Simulation summary

formula & space group & functional & result \\
\hline
Ca$_{6}$Pd$_{5}$ (0 1 1) surface & Immm, orthorhombic & the study of adsorption in the RPA (on RPBE's orbitals and structures) & RPA site-preference energy of CO (top minus best other site) 0.07 eV; random-phase approximation (RPA) energy of atop-bound H minus that at its lowest-energy alternative site -0.19 eV \\
Rh$_{3}$PtH (1 1 1) surface & Pm$\bar{3}$m, cubic & the study of adsorption in the RPA (on RPBE's orbitals and structures) & RPA site-preference energy of CO (top minus best other site) -0.28 eV \\